Computed values

1. LaYTi₂O₆ (#123): GGA-PBE density of states within about 0.2 eV of the Fermi energy 0.419 states/eV per atom
2. Si₅C₃ (#6), at a pressure of 3 GPa: LDA density of states within about 0.2 eV of the Fermi energy 0.237 states/eV per atom
3. B20 NiSi (#198), under biaxial strain of +2.4% in the (001) plane, other dimensions fixed: PW91 density of states within about 0.2 eV of the Fermi energy 0.351 states/eV per atom
4. ordered CdS₀.₅Se₀.₅ (#166): LDA (VWN) (remark: doubtful) density of states within about 0.2 eV of the Fermi energy 0.155 states/eV per atom
5. zincblende InBi: MS2 (remark: doubtful) density of states within about 0.2 eV of the Fermi energy 0.072 states/eV per atom
6. WAsI (#187), at a pressure of 1 GPa: GGA-PBE density of states within about 0.2 eV of the Fermi energy 0.748 states/eV per atom
7. HfSeTe, two-dimensional crystal, strained +0.75% along both in-plane axes: GGA-PBEsol density of states within about 0.2 eV of the Fermi energy 0.215 states/eV per atom, E(ε) − E(0) 0.859 meV/atom, average in-plane stress (tensile positive) 0.539 N/m
8. PbBe2Ge2 (P4/nmm): LDA (remark: doubtful: the k-mesh, or the interpolation on it, may be too coarse) density of states within about 0.2 eV of the Fermi energy 0.218 states/eV per atom
9. bcc W: r²SCAN density of states within about 0.2 eV of the Fermi energy 0.396 states/eV per atom, average band velocity magnitude at EF 8.707 10⁵ m/s, Voigt–Reuss–Hill shear modulus 159.4 GPa, Young's modulus E in the Hill approximation 412.0 GPa, elastic stiffness coefficient c11 571.7 GPa, elastic stiffness coefficient c12 209.6 GPa [measured: shear modulus = 150 GPa, Young's modulus = 407 GPa (bcc, 298 K), C11 = 523.27 GPa (bcc, single crystal, 300 K), C12 = 205 GPa (single crystal, 293 K)]
10. CuGeO₂ (#129): LAK density of states within about 0.2 eV of the Fermi energy 0.255 states/eV per atom
11. Ti4AlC2Sn (P-6m2): r²SCAN density of states within about 0.2 eV of the Fermi energy 0.331 states/eV per atom
12. CdSc₂PbO₆ (#187): GGA-PBE density of states within about 0.2 eV of the Fermi energy 0.107 states/eV per atom